{"formula": "Si(100)-(2×1), with one H on each dimer atom", "case": "etch step (*Si)2(*SiH)SiH + NF2(g) → (*Si)2(*SiH)Si• + NHF2(g) (NF2• taking H), 1.18 nm² cell", "xc": "RPBE//r2SCAN+rVV10", "remark": "not checked against measurements", "pre-reaction adsorption energy (negative = favorable) [eV]": 0.16, "energy of the separated products relative to the separated reactants [eV]": 0.18, "ΔE (separated reactants → adsorbed products) [eV]": 0.30, "energy required to desorb the volatile reaction product [eV]": -0.12}